Pt5Cu4(100) in I4/mmm, 8.1 Å slab by LDA -> near-Fermi-level density of states (DOS, window half-width ≈ 0.2 eV) 1.149 states/eV per atom
YHfSb, (100) thin film, slab thickness of about 8 Å, indexed in the ordered cell, Y atoms nearest the surface replaced with Sc by PBEsol -> near-Fermi-level density of states (DOS, window half-width ≈ 0.2 eV) 1.258 states/eV per atom
BaSr8Ca4, (100) film, about 7 Å thick (on the ordered crystal's own axes), with Na for the outermost Ca by r2SCAN (remark: doubtful) -> near-Fermi-level density of states (DOS, window half-width ≈ 0.2 eV) 1.059 states/eV per atom
Zr4C3P(11-20) in R-3m, 5.1 Å slab by r2SCAN+SOC -> near-Fermi-level density of states (DOS, window half-width ≈ 0.2 eV) 0.440 states/eV per atom
Mg4HfAg5 in P4/mmm by WC -> near-Fermi-level density of states (DOS, window half-width ≈ 0.2 eV) 0.459 states/eV per atom
orthorhombic SrCuO2(100), 8.9 Å slab by r2SCAN+D3(BJ)-ATM -> near-Fermi-level density of states (DOS, window half-width ≈ 0.2 eV) 0.264 states/eV per atom
Rh3Zn2Sb in P-3m1 by PBEsol -> near-Fermi-level density of states (DOS, window half-width ≈ 0.2 eV) 0.552 states/eV per atom
CaAuIn2 in Cmcm, (110) surface, 8.4 Å film by v2-sregTM -> near-Fermi-level density of states (DOS, window half-width ≈ 0.2 eV) 0.450 states/eV per atom
LaAg2Zn, (11-20) thin film, slab thickness of about 11 Å, indexed in the ordered cell, Ag atoms nearest the surface replaced with Cu by PBEsol -> near-Fermi-level density of states (DOS, window half-width ≈ 0.2 eV) 0.760 states/eV per atom
Zr3TaN2(010) in Cmcm, 11.0 Å slab by HSE06 -> near-Fermi-level density of states (DOS, window half-width ≈ 0.2 eV) 0.506 states/eV per atom
Nb8Ni in I4/mmm, (110) surface, 6.8 Å film by r2SCAN -> near-Fermi-level density of states (DOS, window half-width ≈ 0.2 eV) 1.159 states/eV per atom
D03 Fe3Ge(110), 8.0 Å slab by r2SCAN+rVV10 -> near-Fermi-level density of states (DOS, window half-width ≈ 0.2 eV) 0.724 states/eV per atom, spin polarization near E_F -44.02 %, maximum spin magnetic moment on a single atom 2.862 Bohr magnetons
CaRu2Ga3(110) in Cmcm, 18.1 Å slab by r2SCAN+SOC -> near-Fermi-level density of states (DOS, window half-width ≈ 0.2 eV) 0.566 states/eV per atom
Y3AgZn2(101) in P4/mmm, 10.1 Å slab by LDA -> near-Fermi-level density of states (DOS, window half-width ≈ 0.2 eV) 1.042 states/eV per atom
Ti2InN in P63/mmc, (11-20) surface, 6.1 Å film by r2SCAN+SOC -> near-Fermi-level density of states (DOS, window half-width ≈ 0.2 eV) 0.558 states/eV per atom
CaScPt2Ga2(11-20) in P-3m1, 6.6 Å slab by HSE06 -> near-Fermi-level density of states (DOS, window half-width ≈ 0.2 eV) 0.719 states/eV per atom